First-principles data

binary-encounter-Bethe (BEB) theory on G0W0 levels//ωB97X-D3(BJ) gives gaseous NbCl5(SMe2) (name: pentachloro(dimethyl sulfide)niobium) (remark: not checked against measurements) a total electron-impact ionization cross section at 100 eV of 30.9 Å², a total electron-impact ionization cross section at 200 eV of 23.8 Å², a total electron-impact ionization cross section at 500 eV of 13.6 Å² and a total electron-impact ionization cross section at 1000 eV of 8.14 Å².

binary-encounter-Bethe (BEB) theory on G0W0 levels//ωB97X-D3(BJ) gives gaseous InCl2Br (name: bromodichloroindium) (remark: not checked against measurements) a total electron-impact ionization cross section at 100 eV of 13.9 Å², a total electron-impact ionization cross section at 200 eV of 11.0 Å², a total electron-impact ionization cross section at 500 eV of 6.45 Å² and a total electron-impact ionization cross section at 1000 eV of 3.93 Å².

binary-encounter-Bethe (BEB) theory on G0W0 levels//ωB97X-D3(BJ) predicts that gaseous CH2(SiCl3)2 (name: bis(trichlorosilyl)methane) (remark: not checked against measurements) has a total electron-impact ionization cross section at 100 eV of 26.5 Å², a total electron-impact ionization cross section at 200 eV of 20.3 Å², a total electron-impact ionization cross section at 500 eV of 11.6 Å² and a total electron-impact ionization cross section at 1000 eV of 6.93 Å².

binary-encounter-Bethe (BEB) theory on G0W0 levels//ωB97X-D3(BJ) predicts that gaseous Zr(vinyl)Cl3 (name: trichloro(vinyl)zirconium) (remark: not checked against measurements) has a total electron-impact ionization cross section at 100 eV of 18.8 Å², a total electron-impact ionization cross section at 200 eV of 14.5 Å², a total electron-impact ionization cross section at 500 eV of 8.38 Å² and a total electron-impact ionization cross section at 1000 eV of 5.04 Å².

binary-encounter-Bethe (BEB) theory on G0W0 levels//ωB97X-D3(BJ) gives gaseous SiH3Et (name: ethylsilane) (remark: not checked against measurements) a total electron-impact ionization cross section at 100 eV of 10.0 Å², a total electron-impact ionization cross section at 200 eV of 7.67 Å², a total electron-impact ionization cross section at 500 eV of 4.36 Å² and a total electron-impact ionization cross section at 1000 eV of 2.61 Å².

binary-encounter-Bethe (BEB) theory on G0W0 levels//ωB97X-D3(BJ) gives gaseous BH2(OtBu) (name: (tert-butoxy)borane) (remark: not checked against measurements) a total electron-impact ionization cross section at 100 eV of 15.1 Å², a total electron-impact ionization cross section at 200 eV of 12.1 Å², a total electron-impact ionization cross section at 500 eV of 7.12 Å² and a total electron-impact ionization cross section at 1000 eV of 4.32 Å².

binary-encounter-Bethe (BEB) theory on G0W0 levels//ωB97X-D3(BJ) predicts that gaseous AlOI (name: iodooxoaluminium) (remark: not checked against measurements) has a total electron-impact ionization cross section at 100 eV of 9.25 Å², a total electron-impact ionization cross section at 200 eV of 7.04 Å², a total electron-impact ionization cross section at 500 eV of 4.01 Å² and a total electron-impact ionization cross section at 1000 eV of 2.40 Å².

binary-encounter-Bethe (BEB) theory on G0W0 levels//ωB97X-D3(BJ) predicts that gaseous GeCl(OEt) (name: chloro(ethoxo)germanium) (remark: not checked against measurements) has a total electron-impact ionization cross section at 100 eV of 14.0 Å², a total electron-impact ionization cross section at 200 eV of 10.9 Å², a total electron-impact ionization cross section at 500 eV of 6.35 Å² and a total electron-impact ionization cross section at 1000 eV of 3.83 Å².

binary-encounter-Bethe (BEB) theory on G0W0 levels//ωB97X-D3(BJ) gives gaseous RuFCl (name: chlorofluororuthenium) (remark: not checked against measurements) a total electron-impact ionization cross section at 100 eV of 9.76 Å², a total electron-impact ionization cross section at 200 eV of 8.12 Å², a total electron-impact ionization cross section at 500 eV of 4.98 Å² and a total electron-impact ionization cross section at 1000 eV of 3.07 Å².

binary-encounter-Bethe (BEB) theory on G0W0 levels//ωB97X-D3(BJ) predicts that gaseous Si(CH2SiMe3)F3 (name: trifluoro(trimethylsilylmethyl)silane) (remark: not checked against measurements) has a total electron-impact ionization cross section at 100 eV of 20.2 Å², a total electron-impact ionization cross section at 200 eV of 16.6 Å², a total electron-impact ionization cross section at 500 eV of 10.0 Å² and a total electron-impact ionization cross section at 1000 eV of 6.16 Å².

binary-encounter-Bethe (BEB) theory on G0W0 levels//ωB97X-D3(BJ) predicts that gaseous WF5(SH) (name: pentafluoro(sulfanyl)tungsten) (remark: not checked against measurements) has a total electron-impact ionization cross section at 100 eV of 13.3 Å², a total electron-impact ionization cross section at 200 eV of 11.8 Å², a total electron-impact ionization cross section at 500 eV of 7.60 Å² and a total electron-impact ionization cross section at 1000 eV of 4.79 Å².